Simulation summary

When RbTlS(11-20) in P3m1 (10.7 Å slab) is calculated with TASK, the calculated VBM–CBM gap is 2.97 eV.
When KClF2 in R-3m is calculated with HSEsol, the calculated VBM–CBM gap is 5.21 eV.
We ran DFT (PBEsol) on a (110) slab of Ti3WIr2 (parent-cubic {110} orientation, thickness of about 9 Å, with replacement of the outermost iridium by nickel) and found that its calculated VBM–CBM gap is 0.00 eV.
We ran r²SCAN+rVV10 on BaMnP2Se8(10-10) in P-3 (5.3 Å slab) and found that its calculated VBM–CBM gap is 0.00 eV.
We ran HSE06 hybrid DFT on TaV2Ru(110) in F-43m (6.5 Å slab) and found that its calculated VBM–CBM gap is 0.00 eV.
We ran N12-SX on InGa3Al2P6(100) in C2 (5.9 Å slab) and found that its calculated VBM–CBM gap is 1.18 eV.
When V3S4 in P63/m is calculated with PBEsol+DMFT, the calculated VBM–CBM gap is 0.00 eV.
When cubic AgNbO3 is calculated with GW (G0W0@r²SCAN), the calculated VBM–CBM gap is 2.45 eV. Measurements on AgNbO3 (perovskite) find a band gap of 2.8 eV.